First-principles data

AlGa2B2As5 (R3m), R3m atomic arrangement with 40% mixed pairs
functional: HSE06
calculated energy band gap: 1.0 eV

AsOF (P2_1)
functional: LDA
calculated energy band gap: 3.6 eV